| Formula | Symmetry | Method | Remark | Result |
|---|---|---|---|---|
| MgHfN2 | P3m1 | HSE06 | - | calculated density 7.720 g/cm^3; average nearest-neighbor distance 2.074 angstrom; cell length a 3.249 angstrom; c-axis length 5.429 angstrom; average distance from the Mg site to its 4 nearest neighbors 2.119 angstrom |
| Mn13CoIr2 | P4/mmm | PBEsol | doubtful | calculated density 10.71 g/cm^3; average nearest-neighbor distance 2.477 angstrom; cell length a 5.052 angstrom; c-axis length 7.035 angstrom; average distance from the Mn site to its first coordination shell 2.613 angstrom |